RPBE//rev-vdW-DF2 run on COOH* → CO2* + H* on Ru(0001) precovered with 11.8 O/nm², 1.02 nm² cell (remark: it binds differently on the clean surface) finished: ΔE_TS relative to the clean surface (gas-phase reference for both) = 1.34 eV